{"compound": "Fe3Mn(0001) surface", "space_group": "#194", "system": "3.9 Å film", "method": "HSE06 hybrid DFT", "DOS within ~0.2 eV of E_F [states/eV per atom]": 0.429, "spin polarization near E_F [%]": -47.77, "maximum spin magnetic moment on a single atom [Bohr magnetons]": 4.174}
{"compound": "Ag4Cu", "space_group": "P4/nmm", "system": "(101) surface, 11.3 Å film", "method": "GAM", "DOS within ~0.2 eV of E_F [states/eV per atom]": 0.268}
{"compound": "NbNi2", "system": "film with its surfaces parallel to the (001) planes, about 11 Å thick (on the ordered crystal's own axes), with W for the outermost Nb", "method": "EV93", "DOS within ~0.2 eV of E_F [states/eV per atom]": 0.835}
{"compound": "AgAuPdY(100) surface", "space_group": "#119", "system": "8.3 Å film", "method": "r2SCAN+SOC", "DOS within ~0.2 eV of E_F [states/eV per atom]": 0.571}
{"compound": "Cu5PtSc6(010) surface", "space_group": "#65", "system": "20.5 Å film", "method": "BLYP", "DOS within ~0.2 eV of E_F [states/eV per atom]": 0.799}
{"compound": "AsLaSbY", "space_group": "#160", "method": "r2SCAN meta-GGA", "DOS within ~0.2 eV of E_F [states/eV per atom]": 0.096}
{"compound": "Au4Cu4In(100) surface", "space_group": "#87", "system": "12.1 Å film", "method": "HSE06 hybrid DFT", "remark": "doubtful", "DOS within ~0.2 eV of E_F [states/eV per atom]": 0.311}
{"compound": "Ag7Pd5(100) surface", "space_group": "#12", "system": "6.4 Å film", "method": "r2SCAN meta-GGA", "remark": "doubtful", "DOS within ~0.2 eV of E_F [states/eV per atom]": 0.442}